compound  case  functional  remark  initial-state O 1s core-level binding energy shift relative to the O average in the defect-free film [eV]  initial-state contribution to the O 1s binding energy shift, referenced to the same atom with no defect present [eV]
a-InGaZnO₄  O atom (bonded to 2 In and 2 Ga; to 1 In and 2 Ga without the defect; 3.16 Å from the defect) at interstitial H (charge -1; as a hydroxyl; nearest metals In at 2.4 Å, Zn at 2.5 Å, Ga at 2.6 Å, Zn at 2.9 Å and In at 3.0 Å)  r2SCAN meta-GGA  not checked against measurements; a learned potential made the glass; the structure isn't a minimum in HSE06; it may ionize in a larger cell; metals trap two of the electrons, and in HSE06 such forms are almost never as stable as charge +1; without the cell's charged background, about 0.2 eV higher per unit of positive charge; with the core hole its sign may differ  0.02  0.25